Calculated properties

Cu1 La1 Ni1 Si2 (P4/nmm) by LDA -> density of states within about 0.2 eV of the Fermi energy 0.397 states/eV per atom
MnNi5P (P4/mmm) by WC -> density of states within about 0.2 eV of the Fermi energy 0.427 states/eV per atom, spin polarization near the Fermi level 61.46 %, highest spin magnetic moment among all atomic sites 3.224 μ_B
Ni1 Pd2 Rh7 (C2) by PBEsol -> density of states within about 0.2 eV of the Fermi energy 1.591 states/eV per atom, spin polarization near the Fermi level -1.19 %, highest spin magnetic moment among all atomic sites 0.233 μ_B
Ca1 O6 P1 Pd1 (P312), on the lattice of BaPdPO6 by r²SCAN (remark: doubtful: the average over energy may be far from the value at the Fermi level itself, and can even change the other way) -> density of states within about 0.2 eV of the Fermi energy 0.603 states/eV per atom
Mg3HgAu2 (P4/mmm), on the lattice of Mg3IrAu2 by LAK -> density of states within about 0.2 eV of the Fermi energy 0.235 states/eV per atom
Cu1 In1 Pd2 (Fm-3m) by r²SCAN -> density of states within about 0.2 eV of the Fermi energy 0.386 states/eV per atom, average electron speed at the Fermi level 8.523 10⁵ m/s
S4 Sn2 Te2 Zr1 (P-3m1) by BEEF-vdW -> density of states within about 0.2 eV of the Fermi energy 0.295 states/eV per atom
Mn3Ge (P63/mmc), +2.4% uniaxial strain along [1-100], other dimensions held by r²SCAN -> density of states within about 0.2 eV of the Fermi energy 0.644 states/eV per atom, spin polarization near the Fermi level -1.32 %, highest spin magnetic moment among all atomic sites 2.461 μ_B; vs experimental value: unstrained Mn3Ge (D0_19, P63/mmc): ordered moment 2.4 μB (for Mn, 77 K, composition Mn3.4Ge)
molybdenum(IV) selenide (C2/m), on the lattice of MoTe2 by mBEEF -> density of states within about 0.2 eV of the Fermi energy 0.389 states/eV per atom
double perovskite Sr2NiReO6 by LAK -> density of states within about 0.2 eV of the Fermi energy 0.337 states/eV per atom, spin polarization near the Fermi level 100 %, highest spin magnetic moment among all atomic sites 1.720 μ_B
B2 Ir3 U1 (P6/mmm), +0.5% uniaxial strain along [0001] by PBEsol -> density of states within about 0.2 eV of the Fermi energy 1.155 states/eV per atom, spin polarization near the Fermi level 75.08 %, highest spin magnetic moment among all atomic sites 1.800 μ_B, strain energy 0.180 meV atom⁻¹, uniaxial normal stress (compression negative) 1.061 GPa
ordered BaRu2As1.5P0.5 (Amm2) by PBEsol -> density of states within about 0.2 eV of the Fermi energy 0.350 states/eV per atom, VRH shear modulus G 47.72 GPa, modulus of elasticity (Hill average) 121.4 GPa, ν (Hill average) 0.272, longitudinal wave speed c_L in a polycrystal 4.471 km/s, isotropic aggregate V_S 2.501 km/s
Al1 C2 Nb1 (P4/mmm) by PBEsol+SOC -> density of states within about 0.2 eV of the Fermi energy 0.230 states/eV per atom, average electron speed at the Fermi level 4.824 10⁵ m/s
chromium diboride (R-3m), -1.2% biaxial strain in the (10-10) plane by PBEsol -> density of states within about 0.2 eV of the Fermi energy 0.396 states/eV per atom, strain energy 5.135 meV atom⁻¹, mean in-plane stress σ_∥ (positive = tensile) -9.124 GPa
ScZr4In (Cmmm) by r2SCAN+SOC -> density of states within about 0.2 eV of the Fermi energy 1.060 states/eV per atom
B2 RhAl (Pm-3m) by r²SCAN -> density of states within about 0.2 eV of the Fermi energy 0.261 states/eV per atom, average electron speed at the Fermi level 5.879 10⁵ m/s
Co1 Ga1 Ge1 (P4/nmm) by BLYP -> density of states within about 0.2 eV of the Fermi energy 0.418 states/eV per atom, spin polarization near the Fermi level 21.32 %, highest spin magnetic moment among all atomic sites 0.497 μ_B
Ag2 In3 Ni1 (P3m1) by BLYP -> density of states within about 0.2 eV of the Fermi energy 0.383 states/eV per atom
Cu3 V1 (P63/mmc) by WC (remark: not the ground state) -> density of states within about 0.2 eV of the Fermi energy 0.893 states/eV per atom, spin polarization near the Fermi level 9.92 %, highest spin magnetic moment among all atomic sites 1.322 μ_B
C1 Mn6 N2 (P-31m), at 10 GPa by LDA (remark: doubtful: it relaxed to a cell whose proportions differ from the given one's by over 8%) -> density of states within about 0.2 eV of the Fermi energy 1.057 states/eV per atom, highest spin magnetic moment among all atomic sites 0.000 μ_B
Ce2 Cl5 O2 (Cmmm) by r²SCAN -> density of states within about 0.2 eV of the Fermi energy 0.796 states/eV per atom
ordered W0.5Mo0.5IrRu2 (Amm2) by HSEsol -> density of states within about 0.2 eV of the Fermi energy 0.353 states/eV per atom
Ca2 Hf1 Ir4 Nb3 (C222), at 4 GPa by r²SCAN -> density of states within about 0.2 eV of the Fermi energy 0.348 states/eV per atom
Cu1 Hf4 Mn1 (P4/mmm) by HSE06 (remark: doubtful: the run may have ended in a false, metastable or unconverged electronic or spin state) -> density of states within about 0.2 eV of the Fermi energy 0.529 states/eV per atom, highest spin magnetic moment among all atomic sites 0.027 μ_B